Calculated properties

r2SCAN gives Be<sub>2</sub>Si<sub>2</sub>C<sub>3</sub> (No. 119) a ρ of 2.99 g/cm³, a signed distance to the hull of all other phases (positive above) of 173 meV per atom and a cohesive energy E<sub>c</sub> of 5.80 eV per atom. In the lab, Cu2SiTe3 (cubic, F-43m) shows a density of 5.69 g/cm³ (calculated from X-ray cell). r2SCAN gives Cu<sub>2</sub>SiTe<sub>3</sub> (No. 9) a ρ of 5.73 g/cm³, a signed distance to the hull of all other phases (positive above) of 23 meV per atom and a cohesive energy E<sub>c</sub> of 3.32 eV per atom. r2SCAN gives ZnGaPS (No. 160) a ρ of 4.11 g/cm³, a signed distance to the hull of all other phases (positive above) of 25 meV per atom and a cohesive energy E<sub>c</sub> of 3.38 eV per atom. r²SCAN+rVV10 gives MgSnGe<sub>2</sub>Se<sub>4</sub> (No. 115) a ρ of 5.40 g/cm³, a signed distance to the hull of all other phases (positive above) of 102 meV per atom, a cohesive energy E<sub>c</sub> of 3.53 eV per atom and a D(E<sub>F</sub>) of 0.02 per eV per atom. Measurements on Mg3N2 (Ia-3) find a density of 2.71 g/cm³ (specific gravity) and a cohesive energy of 442.96 kcal/mol (enthalpy of atomisation at 298.15 K). r2SCAN predicts that Mg<sub>3</sub>N<sub>2</sub> (No. 60) has a ρ of 2.88 g/cm³, a signed distance to the hull of all other phases (positive above) of 82 meV per atom and a cohesive energy E<sub>c</sub> of 3.78 eV per atom. In experiments on TaB (orthorhombic, Cmcm), the density is 14.2 g/cm³ (298 K). r2SCAN predicts that TaB (I41/amd) has a ρ of 14.18 g/cm³, a signed distance to the hull of all other phases (positive above) of 22 meV per atom, a cohesive energy E<sub>c</sub> of 7.94 eV per atom and a D(E<sub>F</sub>) of 0.22 per eV per atom. In the lab, Na2Ca(PO4)F (P21/c) shows a density of 2.85 g/cm³ (nacaphite). r2SCAN gives nacaphite (Na<sub>2</sub>Ca(PO<sub>4</sub>)F) a ρ of 2.91 g/cm³, a signed distance to the hull of all other phases (positive above) of -4 meV per atom and a cohesive energy E<sub>c</sub> of 5.11 eV per atom. PBEsol gives LiGaTiGeO<sub>6</sub> (No. 146) a ρ of 5.04 g/cm³ and a signed distance to the hull of all other phases (positive above) of 50 meV per atom.